{"formula": "tetragonal FeCo₄Ga₃", "sg": "P4/mmm", "xc": "DFT (PBEsol)", "lowest optical phonon frequency at Γ (imaginary shown as negative) [cm⁻¹]": 102.8}
{"formula": "PbAu2ZnGa", "sg": "P3m1", "xc": "PET-MAD-S 1.6 (machine-learned potential)", "remark": "doubtful: it relaxed to a cell whose proportions differ from the given one's by over 8%", "lowest optical phonon frequency at Γ (imaginary shown as negative) [cm⁻¹]": 26.58}
{"formula": "monoclinic CuB₂O₄", "sg": "C2/c", "xc": "DFT (PBEsol)", "remark": "not the ground state", "lowest optical phonon frequency at Γ (imaginary shown as negative) [cm⁻¹]": 138.1}
{"formula": "trigonal Hf₂PtS₅Se", "sg": "P3m1", "case": "+1% strain applied along the [1-100] axis", "xc": "rVV10", "lowest optical phonon frequency at Γ (imaginary shown as negative) [cm⁻¹]": 21.18}